ωB97X-D3(BJ) predicts that the gas-phase ligand exchange WH2Br3 + AlH3 → WH3Br2 + AlH2Br has a reaction entropy at 298 K and 1 bar of 11.0 J/(mol K) and a zero-point contribution to the reaction enthalpy of 5.4 kJ/mol. rev-vdW-DF2 gives the band of the Mo-Cl stretch of Cl bonded to Mo (one mode per cell) at the reacting site after the step MoO2Cl2 → MoO2Cl* + Cl* on bare Ni(111) (0.8 nm² cell) (remark: not checked against measurements; the product may have lower forms) an infrared intensity (per cell, field normal to the surface) of 26 km/mol. rev-vdW-DF2 predicts that the band of the wag of NH2 bonded to Hf and Si (mixed with the Si-N stretch of NH bonded to Hf and Si; the higher in wavenumber of 2 such; 2 modes per cell) at the reacting site after the step N-H* + N-HfCl3* → (N)2HfCl2* + HCl (earlier: HfCl4 binds at N-H and loses Cl as HCl) on (0001)-oriented β-Si$_3$N$_4$ with 6.0 NH$_2$ and 6.0 NH surface species per nm² (1.5 nm² supercell) (remark: not checked against measurements; the product may have lower forms) has an infrared intensity (per cell, field normal to the surface) of 95 km/mol. DD-PBE0 on HSE06 geometries predicts that Zn on Al's site next to interstitial H in wurtzite AlN (space group P63mc) (charge +1, spin 1/2, about Cs symmetry, nucleus: Zn with 1 H at 1.85 Å, 3 N at 1.89 to 2.04 Å and 2 Al at 2.62 to 2.63 Å, part of the defect, 2.04 Å from the atom with the most spin) (remark: the isotropic part lacks core polarization) has an isotropic ⁶⁷Zn hyperfine coupling a of -82.0 MHz and an axial ⁶⁷Zn hyperfine coupling b (A∥ = a + 2b) of 9.39 MHz. r²SCAN gives an O atom (bonded to 3 Ga; 2.71 Å from the defect) at an O vacancy with one H 2.1 Å away (charge -1; as H on metal; the missing O was bonded to 3 Ga; the metals nearest to the vacant site are Ga at 1.5 Å, Ga at 1.6 Å, Ga at 2.1 Å, Ga at 3.2 Å and Zn at 3.3 Å) in gallium zinc oxide (amorphous, 5 Ga per 1 Zn) (remark: such values missed their lab check; a learned potential made the glass; metals trap two of the electrons) a quadrupole coupling C_Q of ¹⁷O of 5.15 MHz and a field-gradient asymmetry η of 0.09. harmonic transition-state theory on r2SCAN+rVV10//rev-vdW-DF2 gives the reaction HCOOH* → HCO* + OH* on Ru(10-15) precovered with 1.2 chd per nm² (1.69 nm² cell, chd: 1,3-cyclohexadiene) (remark: the same calculation in rev-vdW-DF2 missed its lab check on clean surfaces' barriers) a log10 of the forward rate constant in s⁻¹ (200 °C) of 8.5, a log10 of the forward rate constant in s⁻¹ (300 °C) of 9.3, a log10 of the forward rate constant in s⁻¹ (400 °C) of 9.9 and a log10 of the backward rate constant in s⁻¹ (300 °C, per site at unit coverages) of 0.4. optB88-vdW//rev-vdW-DF2 predicts that the surface reaction RhF$_6$_ads → RhF$_5$_ads + F_ads on Rh(111) with 6.0 × 10¹⁴ cm⁻² of preadsorbed NH (1.01 nm² surface supercell) (remark: the same calculation in rev-vdW-DF2 missed its lab check on clean surfaces' barriers; the layer rearranges into a higher form than its reference, and a lower one may exist; any barrier to entering the layer is left out) has an energy of the transition state relative to the gas-phase reactant of -4.34 eV. r²SCAN gives layered hexagonal AlN co-doped with 8.33 cat% Be and 8.33 cat% Ge, held flat (no applied stress, one SQS realization with cell contents Al$_{40}$Be$_4$Ge$_4$N$_{48}$) (remark: not checked against measurements) a lattice constant a of 3.252 Å and a lattice constant c of 4.224 Å. rev-vdW-DF2 gives Co(CO)$_2$ adsorbed on the CO-precovered (6.6 nm⁻²), Al/Co-terminated CoAl(110) surface (0.91 nm² surface supercell) (remark: the program warned about an electronic state; the layer rearranges into a higher form than its reference, and a lower one may exist) a shortest bond from adsorbate Co to surface Co of 2.31 Å, a shortest bond from adsorbate Co to surface Al of 2.54 Å, a shortest bond from adsorbate C to surface Co of 1.88 Å, a shortest bond from adsorbate C to surface Al of 2.35 Å, a shortest bond from adsorbate O to surface Al of 2.01 Å and a Co-C bond length within the adsorbate of 1.75 Å. r²SCAN gives an O atom (bonded to 2 In and 2 Ga at 1.88 to 2.38 Å) in amorphous In-Ga oxide (In:Ga = 1:1) (defect-free, quenched sample 5) (remark: such values missed their lab check; a learned potential made the glass; the sign means little, as η is near 1) a quadrupole coupling C_Q of ¹⁷O of 3.03 MHz and a field-gradient asymmetry η of 0.91. HSEsol gives an In–vacancy defect pair ($\mathrm{In_{Hf}}$–$\mathrm{V_{O}}$) in monoclinic hafnium oxide (space group P2$_1$/c) (lowest-energy structure taken separately for each charge) (remark: not checked against measurements) a relaxation volume (charge +1, Fermi level at the valence band top) of 1.1 Å³, a relaxation volume (charge +1, Fermi level at the conduction band bottom) of 2.9 Å³, a slope of the formation energy with tensile biaxial strain in the (001) plane (charge +1, Fermi level at the valence band top) of 0 meV/% and a slope of the formation energy with tensile strain under uniaxial stress along [100] (charge +1, Fermi level at the valence band top) of 14 meV/%. HSE06 gives N on O's site next to a vacancy of O in β-Ga2O3 (space group C2/m) (on the O site with 3 Ga neighbours at a mean 1.91 Å and the O site with 4 Ga neighbours at a mean 2.01 Å, net spin 0 μB at charge +1 and 1 μB at charge 0, in a metastable form at charge +1) (remark: one charge is never the lowest (negative U); one vibration describes it poorly; from an extrapolated curve; such values missed their lab check) a Huang Rhys factor (charge 0, from the geometry of charge +1) of 100. r²SCAN gives a substitutional Mg impurity at the Zr site in monoclinic zirconia (space group P2$_1$/c) (total magnetization (μB): 0 for q = 0, 1 for q = -1) (remark: one charge is never the lowest (negative U); one vibration describes it poorly; from an extrapolated curve; such barriers missed their lab check, and real ones can be far lower) a classical capture barrier from the configuration-coordinate curves (electron capture at charge 0) of 0.02 eV and a Marcus capture barrier (electron capture at charge 0) of 0.03 eV. HSE06 on r2SCAN geometries predicts that Cr_Ga at the As core of the perfect 60° dislocation in gallium arsenide (space group F$\bar{4}$3m) (Burgers vector 1/2⟨110⟩, line along ⟨110⟩, glide plane (111), core structure: glide set, with a 5/7 ring and a single period, one defect per 16.0 Å of line) (remark: not checked against measurements) has a most stable charge state (at the core, Fermi level at mid-gap) of 0.00 e, a most stable charge state (in the bulk, Fermi level at mid-gap) of -1 e, a transition level above the bulk valence band (0/-1, at the core) of 0.80 eV, a transition level above the bulk valence band (+1/0, in the bulk) of 0.09 eV and a transition level above the bulk valence band (0/-1, in the bulk) of 0.62 eV. harmonic transition-state theory on optB88-vdW//rev-vdW-DF2 gives the reaction Cu(dmap)2* → Cu(dmap)* + dmap* on Al-terminated θ-CuAl2(001) precovered with 2.7 CH3CH(CH2)CH3 per nm² (1.83 nm² cell, dmap: 1-dimethylamino-2-propoxide) (remark: the same calculation in rev-vdW-DF2 missed its lab check on clean surfaces' barriers; the surface itself rearranges; the layer rearranges into a higher form than its reference, and a lower one may exist; the search may have missed a lower arrangement of the layer; any barrier to entering the layer is left out; may be too fast, as any rise to the separated fragments isn't counted) a log10 of the reaction probability per collision from the gas (300 °C, if the layer doesn't block it) of 0.0. LDA on r2SCAN+rVV10 geometries predicts that a substrate-free Hf$_{0.5}$Zr$_{0.5}$O$_2$ film with a thickness of 6 cation layers, cut parallel to the (010) plane of the polar Pca21 crystal (polar axis c, Hf and Zr in alternate planes, 2×1 cell, bare, doped with 2 N for O and 1 O vacancy per 53 Å² cell, dopants in the second cation layer) (remark: the same calculation in r2SCAN+rVV10 missed its lab check; the doped film is only metastable with the dopants in the middle; includes a rearrangement of a face with the dopants in the middle) has a segregation energy from the film's middle (negative if favorable) of -0.122 eV per N. r2SCAN with HSE06 band edges predicts that W on Ga's site in Ga3AlP4 (space group P-43m) (an ordered alloy) (remark: spin-orbit coupling matters here, and is left out; less sure for a partly filled d or f shell) has a transition level above valence band (+1/0) of 1.17 eV, a transition level below conduction band (+1/0) of 1.12 eV, a transition level above valence band (0/-1) of 1.77 eV and a transition level below conduction band (0/-1) of 0.51 eV. r²SCAN gives near-interfacial nitrogen vacancy in the Si$_3$N$_4$/Si(111) system (interface 1, depth 4.5 Å into a-Si$_3$N$_4$, 3 silicon neighbors) (remark: one site in one model; a metastable level in HSE06; the same calculation in HSE06 missed its lab check) a transition level above valence band of Si (+1/0) of 0.24 eV. LAK ΔSCF on r2SCAN geometries predicts that an In atom (with a share of the trapped electrons; neighbours O at 2.14, 2.15 and 2.21 Å; nearest metal Zn at 2.75 Å; 3.14 Å from the defect) at interstitial H (charge -1; as a hydroxyl; nearest metals Zn at 2.5 Å, Zn at 2.7 Å, In at 2.8 Å, In at 2.8 Å and In at 3.0 Å) in indium zinc oxide (amorphous, 1 In per 1 Zn) (remark: not checked against measurements; a learned potential made the glass; it may ionize in a larger cell; metals trap two of the electrons, and in HSE06 such forms are almost never as stable as charge +1; without the cell's charged background, about 0.2 eV higher per unit of positive charge) has a core-level In 3d binding-energy shift (relative to its element's mean in the defect-free film) of -0.12 eV. r2SCAN on r2SCAN+rVV10 geometries predicts that a C atom (bonded to 3 H and Si; one of 2 alike) of intact adsorbed SiMe2(NMe2)2 on adsorbate-free Al(111) (adsorption density 0.91 nm⁻²) (remark: the hole is probably overscreened in this small cell) has a Bader charge of C (with the core hole, counting its charge) of -1.47 e and an adsorbate's gain of Bader electrons with the core hole (which overstates the charge transfer) of 0.38. r2SCAN on HSE06 geometries gives a defect pair of a substitutional vanadium impurity at the Si site and F in an interstitial position in 4H-silicon carbide (4H polytype, charge -2, spin 1, on the hexagonal site of Si, about Cs symmetry, nucleus: Si with 4 C at 1.84 to 1.89 Å, 3.08 Å from the atom with the most spin, mean of 3 alike) (remark: the isotropic part lacks core polarization) an isotropic ²⁹Si hyperfine coupling a of -18.0 MHz and an axial ²⁹Si hyperfine coupling b (A∥ = a + 2b) of -0.82 MHz. rev-vdW-DF2 predicts that solid Ru(C15H19)2 (C15H19 has SMILES CC(C)c1c[c-](C(C)C)c2ccccc12) (hypothetical molecular crystal isostructural with its iron counterpart, space group P21/c, 4 formula units per primitive cell) has a mean Ru-C bond length of 2.204 Å, a shortest intermolecular H-H contact of 1.97 Å, a shortest intermolecular C-H contact of 2.68 Å and a shortest intermolecular C-C contact of 3.62 Å. ωB97X-D3(BJ) gives gaseous YH(NMe2)2⁺ (doublet, cation of: bis(dimethylamido)hydridoyttrium) a Hirshfeld charge on the Y atom of 0.94 e, a Hirshfeld charge on the lone H on the central Y of -0.24 e, a least positive Hirshfeld charge on one dimethylamido ligand of -0.09 e, a most positive Hirshfeld charge on one dimethylamido ligand of 0.38 e, a Hirshfeld spin population on the Y atom of 0.03 and a Hirshfeld spin population on the lone H on the central Y of 0.00. ωB97M-V/SMD//B3LYP-D4 gives INT2 for Si–Ge bond cleavage in Si(GeH$_3$)(OH)$_2$-GeH$_3$ (SiGe cluster model) by aqueous HF$_2$⁻ (4 further explicit waters, etchant at 1 mol/L, associative path; at this point: with the bond broken and a new group on the center) an intrinsic atomic orbital charge on the central Si of 1.58 e, an intrinsic atomic orbital charge on the leaving Ge of -0.35 e and a Si-F Wiberg bond order (new bond) of 0.60. PBEsol gives bcc Mo asymmetric Σ75 (3 $\bar{4}$ 0)/(2 $\bar{1}$1 10) GB, 52.2° misorientation, with interstitial S (stability rank 85 (of 93 sites, from the most stable down) by ML interatomic potential, 0.67 solute atoms per nm² of area) (remark: not checked against measurements; the solute changed the boundary's structure) a segregation energy from its most stable site in bulk Mo (negative if bound) of 0.55 eV. DD-r2SCAN gives a substitutional N impurity at the O site in hexagonal lanthanum oxide (μ$_{tot}$(q = +7) = 0 μB, μ$_{tot}$(q = +6) = 1 μB, q = +7 in a metastable atomic configuration) (remark: it has rearranged away from the named sites; a lower electronic state was found; one charge is never the lowest (negative U); an unsure charge correction; the host also self-traps holes; such barriers missed their lab check, and real ones can be far lower) a classical capture barrier from the configuration-coordinate curves (hole capture at charge +6) of 0.26 eV and a Marcus capture barrier (hole capture at charge +6) of 0.22 eV. HSE06 on r2SCAN geometries gives an O atom (bonded to 2 In and 1 Ga; 3.72 Å from the defect) at interstitial H (charge +1; as a hydroxyl; nearest metals Ga at 2.4 Å, In at 2.6 Å, In at 2.7 Å, In at 2.8 Å and In at 3.1 Å) in indium gallium oxide (amorphous, 3 In per 1 Ga) (remark: such values missed their lab check; a learned potential made the glass) a quadrupole coupling C_Q of ¹⁷O of 5.12 MHz. r²SCAN predicts that interstitial N paired with interstitial O in ruthenium aluminide (space group Pm$\bar{3}$m) (CsCl-type structure, 108-site supercell) has a N-O distance (in the most stable configuration found) of 4.22 Å. r2SCAN+rVV10 gives a metal–ferroelectric–metal stack (P4mm BaTiO$_3$ (001) film, VN (001) electrodes, short-circuited) (16 cation planes thick, ending in TiO2 below and BaO above, rock-salt VN strained to fit the film, abrupt single-domain model, polarized away from the top interface, planes counted from the interface that the polarization points away from) (remark: not checked against measurements) a mean cation Bader charge in cation plane 13 of 1.56 e, a mean cation Bader charge in cation plane 14 of 2.28 e, a mean cation Bader charge in cation plane 15 of 1.57 e and a mean cation Bader charge in cation plane 16 of 2.05 e. PBEsol gives rock salt GaN with Li on 2.08% of the cation sites and Si on 4.17% of the cation sites (stress-free, one quasi-random Ga45Si2LiN48 cell) (remark: the same calculation in r2SCAN+rVV10 missed its lab check) an energy relative to the wurtzite phase of 811.4 meV per formula unit. r²SCAN predicts that Ni at the Σ13 (510)[001] symmetric tilt grain boundary in fcc Cu (solute concentration at the boundary of 1 atom/0.98 nm²) (remark: this method missed its lab check) has a segregation energy from a substitutional site in bulk Cu (negative if bound) (most stable site) of 0.01 eV. r2SCAN on r2SCAN+rVV10 geometries gives an O atom (in C5H5MgO3; bonded to C and O; accepting an H bond from O; one of 2 alike) of the adsorbed product of the step O-Mg(C5H5)* + O3 → O-Mg(C5H5O3)* (earlier: MgCp2 binds at O-H and loses Cp as CpH) on SiO$_2$(101) (α-cristobalite, single SiOH: 4.9 nm⁻²) (adsorption density 0.61 nm⁻²) (remark: the product may have lower forms) a Bader charge of O (ground state) of -0.59 e.